Computed values

formula & symmetry & system & method & remark & surface energy [J/m²] \\
\hline
Ba2SrCa & F-43m & (110) surface, 16.6 Å film & r2SCAN meta-GGA & - & 0.4 \\
La$_{2}$WMoC$_{3}$(010) surface & Cm, No. 8 & d$_{slab}$ = 5.1 Å & HSE06 hybrid DFT & doubtful: it includes the strain energy of another functional's geometry & 1.6 \\
Pt$_{2}$AuAg$_{3}$(0001) surface & P$\bar{3}$m1, No. 164 & d$_{slab}$ = 14.1 Å & r2SCAN meta-GGA & - & 1.0 \\
WCo$_{4}$Al(10$\bar{1}$0) surface & P$\bar{3}$m1, No. 164 & d$_{slab}$ = 12.0 Å & DFT (PBEsol) & - & 2.7 \\
Fe2CoNi & Pmmm & (110) surface, 4.0 Å film & MACE-MPA-0 (machine-learned potential) & - & 2.0 \\
Hf$_{3}$GaN(110) surface & Cmcm, No. 63 & d$_{slab}$ = 12.7 Å & HSE06 hybrid DFT & doubtful: it includes the strain energy of another functional's geometry & 2.3 \\
YPt$_{5}$Al$_{2}$(100) surface & I4/mmm, No. 139 & d$_{slab}$ = 10.2 Å & r2SCAN+SOC & doubtful: it includes the strain energy of another functional's geometry & 1.8 \\
ordered Sr$_{0.2}$Ca$_{0.8}$O(010) surface & C2/m, No. 12 & d$_{slab}$ = 5.1 Å & HSE06 hybrid DFT & - & 1.7 \\
ScHf2Zr4 & R-3m & (11-20) surface, 6.4 Å film & DFT (PBEsol) & - & 1.8 \\
La$_{4}$Ga$_{2}$Al(10$\bar{1}$1) surface & R$\bar{3}$m, No. 166 & d$_{slab}$ = 4.4 Å & r2SCAN meta-GGA & - & 0.8 \\
Ge2Si2C & Cm & (010) surface, 7.2 Å film & HSE06 hybrid DFT & doubtful: it includes the strain energy of another functional's geometry & 1.3 \\
BaVF6 & R-3m & (11-20) surface, 3.7 Å film & HISS & doubtful: it includes the strain energy of another functional's geometry & 0.2 \\
alpha-Sr$_{2}$VO$_{4}$(100) surface & - & d$_{slab}$ = 5.7 Å & MACE-MPA-0 (machine-learned potential) & - & 0.9 \\
Zr3ZnO & Cmcm & (110) surface, 9.7 Å film & HSE03 & doubtful: it includes the strain energy of another functional's geometry & 1.9 \\
Sr2AlO4 & I4/mmm & (001) surface, 18.7 Å film & rev-vdW-DF2 & doubtful: it includes the strain energy of another functional's geometry & 0.8 \\
Sr$_{3}$Cd$_{2}$P$_{4}$(010) surface & C2/m, No. 12 & d$_{slab}$ = 8.6 Å & DFT (PBEsol) & - & 0.9 \\
LiVF$_{6}$(010) surface & C2/m, No. 12 & d$_{slab}$ = 10.8 Å & CHGNet 0.3.0+D3(BJ) (machine-learned potential) & - & 0.2 \\
VNiGa(11$\bar{2}$0) surface & P$\bar{6}$m2, No. 187 & d$_{slab}$ = 8.1 Å & MACE-MPA-0 (machine-learned potential) & - & 1.8 \\
WMo$_{4}$Si$_{3}$(101) surface & I4/mcm, No. 140 & d$_{slab}$ = 8.7 Å & r2SCAN meta-GGA & - & 2.4 \\
Y$_{4}$Zr$_{3}$O$_{12}$(10$\bar{1}$1) surface & R$\bar{3}$, No. 148 & d$_{slab}$ = 9.6 Å & HSE06 hybrid DFT & - & 1.3 \\
Ag$_{2}$Al$_{3}$(10$\bar{1}$1) surface & R$\bar{3}$m, No. 166 & d$_{slab}$ = 10.2 Å & r2SCAN meta-GGA & - & 1.0 \\
UOs$_{2}$(10$\bar{1}$0) surface & P6$_{3}$/mmc, No. 194 & d$_{slab}$ = 4.7 Å & MACE-MPA-0 (machine-learned potential) & - & 2.3 \\
Mo$_{2}$N$_{3}$(010) surface & Cm, No. 8 & d$_{slab}$ = 17.1 Å & MACE-MPA-0 (machine-learned potential) & - & 1.6 \\
ordered Hf$_{0.25}$Zr$_{0.25}$Ti$_{0.5}$N(110) surface & P4mm, No. 99 & d$_{slab}$ = 11.0 Å & PET-MAD-S 1.6 (machine-learned potential) & - & 1.3 \\
CaAgSb(010) surface & Pnma, No. 62 & d$_{slab}$ = 4.6 Å & DFT (PBEsol) & - & 0.8 \\
Li$_{2}$PtH$_{6}$(111) surface & Fm$\bar{3}$m, No. 225 & d$_{slab}$ = 7.6 Å & PET-OMat-S (machine-learned potential) & - & 0.1 \\
RhSn$_{2}$(101) surface & I4/mcm, No. 140 & d$_{slab}$ = 4.2 Å & DFT (PBEsol) & - & 1.0 \\
β-RbCrCl$_{3}$(100) surface & - & d$_{slab}$ = 18.0 Å & r2SCAN+rVV10 & not the ground state & 0.2 \\
Mg$_{3}$IrAu$_{2}$(110) surface & P4/mmm, No. 123 & d$_{slab}$ = 4.4 Å & r2SCAN+SOC & doubtful: it includes the strain energy of another functional's geometry & 1.2 \\
Ti$_{4}$RuAg(110) surface & P4/mmm, No. 123 & d$_{slab}$ = 6.4 Å & r2SCAN+D3(BJ)-ATM & - & 2.4 \\
BaPdSiGe2 & I4mm & (100) surface, 9.0 Å film & r2SCAN meta-GGA & - & 0.8 \\
Li4SrAs2 & R-3m & (11-20) surface, 6.6 Å film & HISS & doubtful: it includes the strain energy of another functional's geometry & 0.9 \\